Computed values

According to LDA, the AcBbA BcCaB structure of bilayer α-In2Se3 with octahedral sides out and tetrahedral sides in (at +1% biaxial strain, sites lettered from the bottom, anions in capitals) (remark: not checked against measurements; a layer's own planes slip at some shifts, so it may keep its form only by symmetry) has a spacing of the atomic planes bounding the van der Waals gap of 2.866 Å, a dipole potential step (upper vacuum relative to lower vacuum) of -7.7 mV, an interlayer shear mode of rigid layers of 13.5 cm^-1, a rigid-layer compressional mode frequency of 22.7 cm^-1 and a ⟨φ⟩_top − ⟨φ⟩_bottom (layer averages of the electrostatic potential at the atoms) of -9.8 mV.
At the optB86b-vdW level, an R-type MoSe2 homobilayer with AbA BcB stacking (under a vertical pressure of 1 GPa, sites lettered from the bottom, anions in capitals) (remark: not checked against measurements; sensitive to the choice of valence shells) shows a spacing of the atomic planes bounding the van der Waals gap of 3.047 Å.
At the LDA level, a parallel bilayer of BN in Ab Bc stacking (under a vertical pressure of 2 GPa, sites lettered from the bottom, anions in capitals) (remark: not checked against measurements) shows a spacing of the atomic planes bounding the van der Waals gap of 3.066 Å, a dipole potential step (upper vacuum relative to lower vacuum) of 220.6 mV, an interlayer shear mode of rigid layers of 47.3 cm^-1, a rigid-layer compressional mode frequency of 112.5 cm^-1 and a ⟨φ⟩_top − ⟨φ⟩_bottom (layer averages of the electrostatic potential at the atoms) of 214.4 mV.
At the optB86b-vdW level, bilayer InSe (parallel, AbbA BccB stacking) (at +1% biaxial strain, sites lettered from the bottom, anions in capitals) (remark: not checked against measurements; sensitive to the choice of valence shells) shows a spacing of the atomic planes bounding the van der Waals gap of 2.985 Å.
At the optB86b-vdW level, an antiparallel PtSe2 homobilayer with the stacking sequence AbC AcB (at -2% biaxial strain, sites lettered from the bottom, anions in capitals) (remark: not checked against measurements; sensitive to the choice of valence shells) shows a spacing of the atomic planes bounding the van der Waals gap of 2.891 Å.
At the r²SCAN+rVV10 level, a parallel bilayer of boron phosphide on MoS2 in AbA Bc stacking (sites lettered from the bottom, anions in capitals, strained to a common lattice) (remark: not checked against measurements) shows a spacing of the atomic planes bounding the van der Waals gap of 3.368 Å, a dipole potential step (upper vacuum relative to lower vacuum) of 197.4 mV, an interlayer shear mode of rigid layers of 28.5 cm^-1, a rigid-layer compressional mode frequency of 57.5 cm^-1 and an interlayer charge transfer (electrons moved from the lower to the upper layer) of -8.13 ×10¹² cm⁻².
According to optB86b-vdW, an antiparallel bilayer of WSi2N4 on MoSi2N4 in AbBcBbA BaAcAaB stacking (sites lettered from the bottom, anions in capitals, strained to a common lattice) (remark: not checked against measurements; sensitive to the choice of valence shells) has a spacing of the atomic planes bounding the van der Waals gap of 2.886 Å.
According to LDA, an R-type WSe2 homobilayer with AbA BcB stacking (under a vertical pressure of 8 GPa, sites lettered from the bottom, anions in capitals) (remark: not checked against measurements) has a spacing of the atomic planes bounding the van der Waals gap of 2.605 Å, a dipole potential step (upper vacuum relative to lower vacuum) of -145.8 mV, an interlayer shear mode of rigid layers of 31.2 cm^-1, a rigid-layer compressional mode frequency of 53.1 cm^-1, a valence band splitting at the K point (top two bands) of 190 meV and a ⟨φ⟩_top − ⟨φ⟩_bottom (layer averages of the electrostatic potential at the atoms) of -140.5 mV.
According to r²SCAN+rVV10, a bilayer of H-MoSTe (Te-Mo-S from the bottom) on WSe2 in AbA BaB stacking (sites lettered from the bottom, anions in capitals, strained to a common lattice) (remark: not checked against measurements) has a spacing of the atomic planes bounding the van der Waals gap of 3.443 Å, a dipole potential step (upper vacuum relative to lower vacuum) of -1459.6 mV, an interlayer shear mode of rigid layers of 16.7 cm^-1, a rigid-layer compressional mode frequency of 27.2 cm^-1 and an interlayer charge transfer (electrons moved from the lower to the upper layer) of -2.73 ×10¹² cm⁻².
At the optB86b-vdW level, an antiparallel HfSe2 homobilayer with the stacking sequence AbC AcB (at -2% biaxial strain, sites lettered from the bottom, anions in capitals) (remark: not checked against measurements; rough, as the gap is nearly or fully closed; sensitive to the choice of valence shells) shows a spacing of the atomic planes bounding the van der Waals gap of 3.111 Å.
According to optB86b-vdW, an R-type MoS2 homobilayer with AbA BcB stacking (under a vertical pressure of 4 GPa, sites lettered from the bottom, anions in capitals) (remark: not checked against measurements; sensitive to the choice of valence shells) has a spacing of the atomic planes bounding the van der Waals gap of 2.708 Å.
At the optB86b-vdW level, parallel-stacked bilayer PtS2 (AbC AbC) (sites lettered from the bottom, anions in capitals) (remark: not checked against measurements; sensitive to the choice of valence shells) shows a spacing of the atomic planes bounding the van der Waals gap of 2.552 Å.
According to LDA, an R-type WS2 homobilayer with AbA BcB stacking (at -2% biaxial strain, sites lettered from the bottom, anions in capitals) (remark: not checked against measurements) has a spacing of the atomic planes bounding the van der Waals gap of 2.969 Å, a dipole potential step (upper vacuum relative to lower vacuum) of -70.4 mV, an interlayer shear mode of rigid layers of 19.1 cm^-1, a rigid-layer compressional mode frequency of 28.7 cm^-1, a valence band splitting at the K point (top two bands) of 80 meV and a ⟨φ⟩_top − ⟨φ⟩_bottom (layer averages of the electrostatic potential at the atoms) of -67.6 mV.
At the r²SCAN+rVV10 level, a WSSe-on-WSe2 heterobilayer in AbA BaB registry (Se-W-S with Se at the interface) (sites lettered from the bottom, anions in capitals, strained to a common lattice) (remark: not checked against measurements) shows a spacing of the atomic planes bounding the van der Waals gap of 3.286 Å, a dipole potential step (upper vacuum relative to lower vacuum) of -702.8 mV, an interlayer shear mode of rigid layers of 15.5 cm^-1, a rigid-layer compressional mode frequency of 26.4 cm^-1 and an interlayer charge transfer (electrons moved from the lower to the upper layer) of -0.08 ×10¹² cm⁻².
At the rev-vdW-DF2 level, a parallel bilayer of SnS2 on H-MoTe2 in AbA BcA stacking (sites lettered from the bottom, anions in capitals, strained to a common lattice) (remark: not checked against measurements; sensitive to the choice of valence shells) shows a spacing of the atomic planes bounding the van der Waals gap of 3.108 Å.
At the LDA level, a bilayer of WSSe (Se-W-S from the bottom) on MoSSe (Se-Mo-S from the bottom) in AbA BaB stacking (sites lettered from the bottom, anions in capitals, strained to a common lattice) (remark: not checked against measurements) shows a spacing of the atomic planes bounding the van der Waals gap of 2.985 Å, a dipole potential step (upper vacuum relative to lower vacuum) of -1263.7 mV, an interlayer shear mode of rigid layers of 20.8 cm^-1 and a rigid-layer compressional mode frequency of 33.0 cm^-1.